Simulation summary

L10 NiCu, +4.5% biaxial strain in the (100) plane; PET-OMAD-S (machine-learned potential) (remark: without LO-TO splitting); highest phonon wavenumber at q = 0 (without LO–TO splitting) 240 cm-1
SnSiSe4 in P-3m1, #164; PBE+D3(BJ); enthalpy of formation -0.31 eV/atom
Zr3NiGe3 in C2/m, #12; PBE; volume 17.6 Å³/atom
Pb2NbSnSe6 in P4/mmm, #123; PBE; mass per unit volume 6.333 g/cm^3; ⟨d_NN⟩ 2.732 Å; unit-cell parameter a 5.142 Å; c-axis lattice parameter 10.91 Å; ⟨d_NN⟩ (Se site, 2-fold coordination) 2.623 Å
TaNbO5 in Pmn21, #31, +0.8% biaxial strain in the (001) plane; PBE; volume 14.4 Å³/atom
HfTi3Si2Ge2 in Pm, #6; PBEsol; unit-cell parameter a 5.101 Å; unit-cell parameter b 3.706 Å; c-axis lattice parameter 6.647 Å; mass per unit volume 6.920 g/cm^3; ⟨d_NN⟩ 2.540 Å; conventional-cell β 90.39 deg
LiGaSe2 in I-42d; PET-OMat-S (machine-learned potential); polycrystalline shear modulus in the Voigt-Reuss-Hill approximation 18.51 GPa; E_VRH 47.31 GPa; elastic tensor component C11 51.92 GPa; elastic tensor component C12 23.36 GPa; elastic tensor component C13 29.39 GPa; elastic tensor component C33 51.86 GPa
B6N5As in R32, #155; rev-vdW-DF2; calculated minimum direct band gap 1.724 eV